First-principles data

Crystal & Symmetry & Theory & Result \\
\hline
tetragonal Ca14LaMg & P4/mmm & r²SCAN & N_3d(E_F) of Ca in states/(eV·Ca atom) 0.63; N_5d(E_F) of La in states/(eV·La atom) 1.09; N_4f(E_F) of La in states/(eV·La atom) 0.077 \\
monoclinic YCoC2 & Cc & r²SCAN & Y 4d electron count per atom (filled states) 1.9; band center ε_4d − E_F of occupied Y states -3.80 eV; Co 3d electron count per atom (filled states) 7.8; band center ε_3d − E_F of occupied Co states -1.98 eV; C 2p electron count per atom (filled states) 3.3; band center ε_2p − E_F of occupied C states -5.26 eV \\
La3Rh2Ga3 & C2/m & r²SCAN & Bader volume averaged over La sites 23.6 Å3; Bader volume averaged over Rh sites 21.8 Å3; Bader volume averaged over Ga sites 24.8 Å3 \\
triclinic C22H22N4 & P-1 & r2SCAN+rVV10 & electron effective mass m_n* (density of states) 5.5 m₀; electron effective density of states (Nc) at 300 K 3.2e+20 cm⁻³; spacing of the two lowest CBs 0.16 eV; m_h* 8.6 m₀; valence-band density-of-states effective mass 7.8 m₀; hole effective density of states (Nv) at 300 K 5.5e+20 cm⁻³ \\
Ni3Zn & C2/m & r²SCAN & imaginary part of the interband dielectric function at 0.5 eV 66; imaginary part of the interband dielectric function at 0.75 eV 43; imaginary part of the interband dielectric function at 1 eV 38; imaginary part of the interband dielectric function at 1.25 eV 28; imaginary part of the interband dielectric function at 1.5 eV 24; imaginary part of the interband dielectric function at 2 eV 18 \\
Ca2ZrSnN4 & P2/m & r²SCAN & bulk modulus divided by modulus of rigidity 1.46; longitudinal sound velocity 7.58 km s⁻¹; shear wave velocity 4.54 km s⁻¹; Debye velocity 5.02 km s⁻¹; T_D 632 K; theoretical minimum κ_L 1.7 W/m-K \\
tetragonal La5Zn2Sn & I4/mcm & r²SCAN & DOS(E_F) (with SOC) 0.34 per eV per atom \\
monoclinic Tl3Pm2TbTe6 & C2/m & r2SCAN+rVV10 & mean atomic volume 35.0 Å^3/atom \\
monoclinic Rb2PaNpTe4 & P2/m & r2SCAN+rVV10 & ΔH_f -1.28 eV atom⁻¹ \\
orthorhombic Hf2TiN2 & Pnma & r²SCAN & imaginary part of the interband dielectric function at 3 eV 11; imaginary part of the interband dielectric function at 5 eV 5.9 \\
tetragonal Mg2Ta2FeCoIr2 & P-4m2 & r²SCAN & mean atomic volume 14.7 Å^3/atom \\
tetragonal FeNi14As & P4/mmm & r²SCAN & μ_Fe 3.15 μ_B; μ_As 0.04 μ_B \\
triclinic Ba2Mg7F18 & P-1 & r²SCAN & calculated minimum direct band gap 8.30 eV \\
orthorhombic LaCo2In5 & Immm & r²SCAN & Co–In nearest-neighbor distance 2.55 Å; La–Co nearest-neighbor distance 3.44 Å \\
tetragonal Y5Mn2Bi & I4/mcm & r²SCAN & average partial charge on yttrium by Bader partitioning 1.15 e; average partial charge on manganese by Bader partitioning -1.84 e; average partial charge on bismuth by Bader partitioning -2.09 e \\
TiRhPtIn & I-4m2 & r²SCAN & V_zz(In) 1.18 ×10²¹ V/m²; In quadrupolar asymmetry parameter η_Q 0.00; absolute value of the nuclear quadrupole coupling constant of indium 22.0 MHz; highest pure quadrupole resonance frequency of indium 3.67 MHz \\